DFT results

compound & system & functional & remark & forward activation barrier starting from the adsorbed reactant [eV] & apparent activation barrier relative to the separated reactants [eV] & backward barrier from the adsorbed product state [eV] & overall activation barrier including product desorption (maximum energy increase from any state to a subsequent one) [eV] \\
\hline
amorphous SiO2 surface with an OH density of 4.1 nm⁻² & etch step (*O)2SiF2 + HCl(g) + H2O(g) → (*O)SiClF2 + *OH + H2O(g) (HCl breaking the Si-O back bond, with H2O as the proton's relay; once the site has reacted with 1 HF), initial Si site coordination: 2 F at 1.57/1.58 Å + 2 O at 1.59/1.61 Å, A_cell = 1.45 nm² & ωB97M-V//r²SCAN+rVV10 & r2SCAN+rVV10 missed its lab check on barriers; one patch of a glass that a learned potential made; one site of one small amorphous model; the surface is metastable, as it has a lower form & 0.90 & -0.13 & 0.34 & 1.05 \\